r2SCAN ΔSCF on r2SCAN+rVV10 geometries run on bare W(110), surface W atom (bonded to 10 W, and to O of the adsorbate; level with the adsorbate-free surface's top heavy atom; one of 2 alike) beside reacted MoOCl4 (split into Cl2Mo (on W), O (on W) and 2 × Cl (on W)), coverage 0.88 per nm² (remark: its lab check passed, but had no case like this; other products may be lower) finished: BE(W 4f7/2) relative to the Fermi edge with single-line experimental calibration = 31.43 eV, W 4f7/2 chemical shift referenced to the substrate's own W 4f7/2 line = 0.04 eV, W 4f7/2 initial-state shift vs. the substrate line = 0.20 eV, final-state contribution to the W 4f7/2 core-level shift relative to the substrate peak = -0.16 eV